Computed values

According to r2SCAN with half a core hole, the mean spectrum of 8 random O atoms in a-In–Ga–Zn–O with cation ratio In:Ga:Zn = 1:4:1 (non-defective cell, melt-quench realization 3, spectrum broadened by 1 eV, photon energies calibrated using the experimental ZnO peak) (remark: not checked against measurements; a learned potential made the glass) has a maximum cross-section σ_max of the 1st of 2 O K-edge absorption peaks of 1.05 Mb and a X-ray absorption cross-section σ at the 2nd of 2 O K-edge peaks of 0.94 Mb. According to r2SCAN with a full core hole, an O atom (neighbours Ga at 1.86 Å (which has 4 O), Ga at 1.92 Å (4 O), Ga at 1.95 Å (3 O); 2.98 Å from the defect) at an O vacancy (charge 0; the missing O was bonded to 2 Ga and 1 Zn; nearest metals Ga at 1.6 Å, Ga at 1.7 Å, Zn at 1.8 Å, Ga at 3.7 Å and Zn at 3.9 Å) in a-In–Ga–Zn–O with cation ratio In:Ga:Zn = 1:3:2 (1 eV broadening applied, energy calibrant: measured ZnO peak) (remark: not checked against measurements; a learned potential made the glass) has a maximum cross-section σ_max of the 1st of 3 O K-edge absorption peaks of 1.00 Mb, a X-ray absorption cross-section σ at the 2nd of 3 O K-edge peaks of 1.05 Mb and an O K-edge absorption cross section at the 3rd of 3 peaks of 0.40 Mb. According to r2SCAN with a full core hole, an O atom (of a hydroxyl; neighbours Ga at 1.87 Å (which has 4 O), Ga at 2.22 Å (5 O); H at 0.969 Å; 0.97 Å from the defect) at interstitial H (charge +1; as a hydroxyl; nearest metals Ga at 2.4 Å, Ga at 2.7 Å, Ga at 3.1 Å, Ga at 3.3 Å and Ga at 3.3 Å) in amorphous Ga2O3 (a-Ga2O3) (1 eV broadening applied, energy calibrant: measured ZnO peak) (remark: not checked against measurements; a learned potential made the glass) has a maximum cross-section σ_max of the 1st of 4 O K-edge absorption peaks of 1.60 Mb, a X-ray absorption cross-section σ at the 2nd of 4 O K-edge peaks of 0.78 Mb, an O K-edge absorption cross section at the 3rd of 4 peaks of 0.96 Mb and an O K-edge XAS peak cross-section (peak 4 of 4) of 0.42 Mb.